{"formula": "Nb4Mo3Pt", "sg": "No. 47", "case": "+4.5% (001) biaxial strain", "xc": "HSEsol", "wavenumber of the lowest-lying optical phonon at the Brillouin zone centre (negative if imaginary) [1/cm]": 71.82}
{"formula": "PtNiO4", "sg": "No. 10", "xc": "rVV10", "cell volume per atom [Å³ per atom]": 11.1}
{"formula": "GaAl4N5", "sg": "No. 44", "case": "under uniaxial strain of +0.5% in the [100] direction", "xc": "PET-OMAD-S (machine-learned potential)", "strain-induced change in total energy [meV/atom]": 0.217, "uniaxial stress (tension positive) [GPa]": 1.367}
{"formula": "PtPdNi2Si2", "sg": "P4mm", "xc": "r2SCAN", "basal-plane ρe-ph at 300 K [μΩ cm]": 10.11, "e-ph resistivity at 300 K (I ∥ c) [μΩ cm]": 12.82, "λe-ph": 0.124, "average distance an electron travels between collisions at 300 K [nm]": 26.30}
{"formula": "CuSiSO2", "sg": "No. 26", "case": "under an applied pressure of 2 GPa", "xc": "r2SCAN+D3(BJ)", "density of states within about 0.2 eV of the Fermi energy [states/eV per atom]": 0.294, "spin polarization ratio near the Fermi energy [%]": -72.45}
{"formula": "Ba2ScSbO6", "sg": "No. 225", "xc": "PBEsol", "Poisson's ratio (Hill)": 0.237, "speed of sound (longitudinal, polycrystalline) [km/s]": 6.600, "aggregate shear-wave velocity VS [km/s]": 3.876, "Debye temperature derived from elastic moduli [K]": 534.0}
{"formula": "Hf3TiSe8", "sg": "No. 12", "xc": "vdW-DF-cx", "remark": "doubtful: it includes the strain energy of another functional's geometry", "ΔHf [eV atom⁻¹]": -1.20}
{"formula": "VPd2Pt", "sg": "No. 123", "case": "-1.6% (100) biaxial strain", "xc": "HSE06", "density of states within about 0.2 eV of the Fermi energy [states/eV per atom]": 0.398, "spin polarization ratio near the Fermi energy [%]": 30.63, "maximum atom-resolved spin moment [μ_B]": 1.695, "strain-induced change in total energy [meV/atom]": 7.245, "average in-plane normal stress (+ tensile, − compressive) [GPa]": -4.752}